Simulation summary

monoclinic La2RuAuIn [P21/m] by r2SCAN → absolute value of the nuclear quadrupole coupling constant of gold 273 MHz, Au NQR frequency ν_NQR (highest line) 156 MHz
P21212 Pd7Se4(110) on Im-3m Nb(110) by r2SCAN+rVV10 → W_sep 3.82 J/m2, shortest interatomic distance across the interface 2.59 Å, ΔΦ (Pd7Se4 relative to Nb) 0.45 eV
orthorhombic Y2AuSi [Amm2] by r2SCAN → principal component of the electric field gradient at the gold site 13.3 ×10²¹ V/m², gold electric field gradient (EFG) asymmetry parameter 0.78, absolute value of the nuclear quadrupole coupling constant of gold 176 MHz, Au NQR frequency ν_NQR (highest line) 96.5 MHz
orthorhombic TaV4Ga3 [Immm] by r2SCAN+SOC → magnetic anisotropy constant K 0.028 MJ/m³, magnetocrystalline anisotropy (MCA) 0.010 meV per magnetic atom
monoclinic Ca2PtGe [P21/m] by r2SCAN → principal component of the electric field gradient at the platinum site -46.1 ×10²¹ V/m², platinum electric field gradient (EFG) asymmetry parameter 0.11, germanium electric field gradient (EFG) asymmetry parameter 0.80
tetragonal ThAu2Si2 [I4/mmm] by r2SCAN → absolute value of the nuclear quadrupole coupling constant of gold 192 MHz, Au NQR frequency ν_NQR (highest line) 96.0 MHz, principal component of the electric field gradient at the silicon site 1.55 ×10²¹ V/m²
tetragonal Li2AuSn2 [I41/amd] by r2SCAN → principal component of the electric field gradient at the gold site 0.54 ×10²¹ V/m², gold electric field gradient (EFG) asymmetry parameter 0.00
monoclinic Cs3K2OsO6 [C2/m] by r2SCAN → Curie temperature 35 K, T_ord (mean field) 46 K, Θ_CW 46 K, width of the magnon spectrum 37 meV, magnon stiffness 165 meV Å², exchange stiffness constant A_ex 0.28 pJ/m
cubic Ba2TiSnO6 [Fm-3m], Fe at the Sn position (Fe_Sn) by r2SCAN with HSE06 band edges (remark: further charges may be stable) → zero-phonon line (ZPL) for electron capture at q = 0 2.90 eV, reorganization energy for electron capture by the q = 0 defect 1.30 eV, average phonon energy for electron capture in charge state 0 65 meV, lower-bound estimate of the Huang–Rhys parameter S for electron trapping in charge state 0 20.0, classical CC-diagram barrier to nonradiative electron trapping by a defect of charge 0 0.50 eV, luminescence band maximum for radiative capture of an electron by the defect with charge 0 1.61 eV
trigonal CeYCu2Si2 [P-3m1] by r2SCAN → DOS(E_F) 0.46 per eV per atom
Cu2CdSnTeSe3 [Cm], Mn on Sn's site by r2SCAN+rVV10 with HSE06 band edges (remark: further charges may be stable) → (2-/0) defect level above the top of the valence band 0.49 eV, (2-/0) defect level below the bottom of the conduction band 0.10 eV
orthorhombic Y2Rh2Ir3B4 [Fmmm] by r2SCAN → rhodium electric field gradient (EFG) asymmetry parameter 0.42
tetragonal TaW2Mo3 [P4/mmm] by r2SCAN → spectral extent of optical hyperbolicity 0.00 eV
orthorhombic Pd2IrTe2 [Ibam], Ir-193 Mossbauer data by r2SCAN → quadrupole splitting (QS) at the Ir site 1.08 mm/s, principal component of the electric field gradient at the iridium site 6.30 ×10²¹ V/m², iridium electric field gradient (EFG) asymmetry parameter 0.86
monoclinic TiSn9O20 [C2/m], Sb at the Sn position (Sb_Sn), Wyckoff position 4i (0.4, 0, 0.9), at the chemical potential limit that most favours the defect by r2SCAN with HSE06 band edges → formation energy at the VBM for charge state 0 0.39 eV
tetragonal Zr2IrGa2 [P4/mbm], Ir-193 Mossbauer data by r2SCAN → quadrupole splitting (QS) at the Ir site 2.30 mm/s, principal component of the electric field gradient at the iridium site 14.9 ×10²¹ V/m², iridium electric field gradient (EFG) asymmetry parameter 0.00
a-Ti0.9Si0.1O2/WSe2 monolayer interface by r2SCAN with hybrid band edges (remark: a learned potential made the glass; this method failed its lab check) → conduction-band offset ΔE_c (barrier for electrons) -0.214 eV
tetragonal SrAu2In6 [P4/mmm], Au-197 Mossbauer data by r2SCAN → quadrupole splitting (QS) at the Au site -2.15 mm/s, principal component of the electric field gradient at the gold site -20.3 ×10²¹ V/m², gold electric field gradient (EFG) asymmetry parameter 0.00
O45.45Hf18.18Si18.18N18.18 glass, Ag at an interstitial site (Ag_i), mean across sites by HSE06 (remark: this method missed its lab check in oxides; a learned potential made the glass; only 2 of 6 sites gave a value) → vertical transition level (+2 → +3) relative to the valence band maximum -1.00 eV
rhombohedral Bi2Te3(0001)/orthorhombic BaTiO3(010) stack by r2SCAN+rVV10 with HSE06 band edges → valence band step from BaTiO3 to Bi2Te3 1.73 eV, conduction band step from BaTiO3 to Bi2Te3 -1.71 eV
orthorhombic AtCl3 [Cmc21] by r2SCAN+rVV10 → single-axis rms displacement u_rms (At, 298 K) 0.150 Å, single-axis rms displacement u_rms (Cl, 298 K) 0.195 Å
SrGa2Ge2O8 [P21/c], Sb on Ge's site, site 4e at 0.44 0.7 0.06, in the growth that favours it most by r2SCAN with HSE06 band edges → formation energy at the VBM for charge state +1 -1.66 eV, formation energy at the VBM for charge state 0 1.92 eV, formation energy at the VBM for charge state -1 5.84 eV
tetragonal AuCl [I41/amd] by r2SCAN+rVV10 → principal component of the electric field gradient at the gold site -31.4 ×10²¹ V/m², gold electric field gradient (EFG) asymmetry parameter 0.07, absolute value of the nuclear quadrupole coupling constant of gold 416 MHz, Au NQR frequency ν_NQR (highest line) 208 MHz
hexagonal W2Co3Si [P63/mmc] by r2SCAN → Θ_CW 11 K
monoclinic Ba3NF3 [P21/m], Eu at the Ba position (Eu_Ba), 2e site (0.08, 0.25, 0.37), in equilibrium with the decomposition products of the host by r2SCAN with HSE06 band edges → formation energy with the Fermi level at midgap 0.62 eV
InAlAs2(110)–In interface by r2SCAN → interfacial energy σ 0.35 J/m2
SrLaMg2Co [P4/mmm] by r2SCAN+SOC → orbital moment of Co for c-axis magnetisation 0.059 μ_B
CrPd4CuGa2 [P4/mmm] by r2SCAN+SOC → magnetic anisotropy constant K 0.041 MJ/m³, magnetocrystalline anisotropy (MCA) 0.029 meV per magnetic atom
rhombohedral Ba2MgPd [R3m] by r2SCAN+rVV10 → free-carrier plasma frequency 2.18 eV, RMS Fermi velocity 4.23 ×10⁵ m/s, product of resistivity and mean free path 46.4 ×10⁻¹⁶ Ω m², smallest intraband plasma frequency 1.21 eV, maximum plasma frequency 2.53 eV, resistivity scaling figure of merit ρλ for the best axis 35.9 ×10⁻¹⁶ Ω m²
Ag2MnAuCl8 [P-1] by r2SCAN+U → principal component of the electric field gradient at the gold site -6.20 ×10²¹ V/m², gold electric field gradient (EFG) asymmetry parameter 0.56, absolute value of the nuclear quadrupole coupling constant of gold 81.9 MHz, Au NQR frequency ν_NQR (highest line) 43.1 MHz
monoclinic CaMn2AsO4 [C2] by r2SCAN+U → hole eff. mass (7° from a) 0.87 m_0, hole effective mass along the b axis 1.7 m_0, effective mass of holes at 7° to the ab-plane normal 2.5 m_0
AgAu2 [P-3m1], 197Au Mössbauer spectrum by r2SCAN → quadrupole splitting (QS) at the Au site -0.27 mm/s, principal component of the electric field gradient at the gold site -2.50 ×10²¹ V/m², gold electric field gradient (EFG) asymmetry parameter 0.00